Computed values

Q: What does r²SCAN give for an O atom (bonded to 3 In; 2.05 Å from the defect) at interstitial H (charge -1; as a hydroxyl; nearest metals In at 2.5 Å, In at 2.6 Å, In at 2.7 Å, In at 2.9 Å and In at 3.0 Å) in a-In₂O₃ (remark: not checked against measurements; a learned potential made the glass; it may ionize in a larger cell; metals trap two of the electrons, and in HSE06 such forms are almost never as stable as charge +1; without the cell's charged background, about 0.2 eV higher per unit of positive charge; with the core hole its sign may differ)?
A: The O 1s binding energy shift in the initial-state approximation, relative to the O mean in the pristine film is -0.15 eV and the O 1s BE shift (initial state only, same atom, defective minus pristine) is 0.08 eV.

Q: What does HSE06 on r2SCAN geometries give for Hg-doped InSb (F-43m, 4.5×10²⁰ cm⁻³, 3.12% of In sites substituted) (periodic array of neutral dopants, at the undoped r2SCAN+rVV10 lattice, no spin-orbit coupling) (remark: not checked against measurements)?
A: The impurity scattering potential for holes (rms matrix element times cell volume) at q = 0.48 Å⁻¹ and 0.25 eV from the valence band edge is 76 eV Å³.

Task: estimate the rev-vdW-DF2 result for solid Pt(C8H5F3NO)2 (C8H5F3NO has SMILES [O-]C(=Cc1ccccn1)C(F)(F)F) (molecular crystal, space group P-1, 2 formula units per primitive cell).
Answer: lowest optical phonon frequency at Γ 14 cm-1

Q: What does PBE0-D3(BJ)/SMD//B3LYP-D4 give for the aqueous cleavage of the Si-As bond of SiH2(OH)-AsH2 (a cluster model of arsenic-doped silicon) by OH⁻ with N(CH3)4⁺ (3 further explicit waters, etchant at 1 mol/L, its parts already together, associative path) (remark: this method missed its lab check; the change with temperature is unreliable)?
A: The common logarithm of the transition-state theory (TST) rate per bond per second with 1 molar pre-associated etchant at 80 °C is 3.6.

Q: What does HSE06 on r2SCAN+rVV10 geometries give for AlN in the NaCl (B1) structure containing 4.17% lithium and 4.17% phosphorus on the metal sites (stress-free, one quasi-random Al44Li2P2N48 cell) (remark: not checked against measurements)?
A: The valence band offset relative to the wurtzite phase (anion-aligned) is 0.26 eV and the shift of the conduction band minimum from its wurtzite-phase value, referenced to the anions is -0.43 eV.

Task: estimate the r2SCAN ΔSCF on r2SCAN+rVV10 geometries result for an O atom (in C11H10Co2O5; bonded to C; O-C 1.14 Å) of the adsorbed product of the step CCTBA → CO* + C11H10Co2O5* (CCTBA dissociates at its Co-C bond) on bare Co(0001) (coverage 1.19 per nm²) (remark: not checked against measurements; the product may have lower forms).
Answer: initial-state part of the O 1s shift (relative to O bonded to C in gaseous CCTBA, after adding the adsorbate-free surface's work function) 0.17 eV

Task: estimate the r2SCAN+rVV10 result for the reaction Co* + 2 Cl* + 2 C2H6(g) → Co(C2H5)2(g) + 2 HCl(g) at the added Co atom (originally bonded to 4 Cl) on CoCl₂(101̄4) slab with one more CoCl₂ unit (1.49 nm² cell) (remark: this method missed its lab check on which materials etch; another spin state is close in energy).
Answer: overall reaction energy per removed atom 5.21 eV

Task: estimate the ωB97X-D3(BJ) result for an intermediate of the gas-phase oxidative addition PtCl2(CO) + GeH4 → PtH(GeH3)Cl2(CO) (singlet, with both the old and the new bonds).
Answer: ΔS with respect to the free reactants at 298 K and 1 bar -135.3 J/(mol K) and net Hirshfeld charge on the first reactant moiety -0.18 e

Task: estimate the ωB97M-V with measured sublimation enthalpies result for the reaction Ru(PhEt)(chd)(g) + 7 N2H4(g) → Ru(s) + 14 HCN(g) + 16 H2(g) (PhEt: ethylbenzene, chd: 1,3-cyclohexadiene) (remark: this method missed its lab check).
Answer: ΔH_298K for the reaction 11.70 eV

Task: estimate the r2SCAN+rVV10 result for the band of the twist of CH2 bonded to C and N (mixed with the wag of CH2 bonded to two C; the higher in wavenumber of 2 such; one mode per cell) at the reacting site after the step O-H* + SiMe3(NC4H8) → O-SiMe2(NC4H8)* + CH4 on SiO₂(101) (α-cristobalite, 4.9 single silanols/nm²) (1.6 nm² cell) (remark: not checked against measurements; the product may have lower forms).
Answer: IIR per cell (E ⊥ surface) 2.5 km/mol

Task: estimate the rev-vdW-DF2//r2SCAN+rVV10 result for O-adsorbed Ag(111) (θ = 3.5 O/nm², initially adsorbate-free surface) (0.86 nm² cell) (remark: r2SCAN+rVV10 missed its lab check on level shifts).
Answer: φ 5.84 eV and ΔWF vs. unmodified surface 1.10 eV

Q: What does r2SCAN+rVV10 give for β-Si₃N₄(0001) carrying OH at 6.0 per nm² and NH at 6.0 per nm², with 6.0 OH per nm² converted to Br (1.50 nm² cell) (remark: the starting surface has a lower form)?
A: The ΔV_vac relative to the unmodified surface, referenced to the bulk-like potential in the slab interior is -0.13 eV.